DFT results

| Compound | Symmetry | Functional | Energy of mixing from FeSi2 and FeSn2 in the P4/mmm structure [meV/atom] | Poisson's ratio (Hill average) | Longitudinal speed of sound in a polycrystal [km/s] | Transverse speed of sound in a polycrystal [km/s] | Elastic Debye temperature [K] |
|---|---|---|---|---|---|---|---|
| tetragonal SnFeSi | I4/mmm | DFT-PBEsol | 55.58 | 0.236 | 5.834 | 3.430 | 456.9 |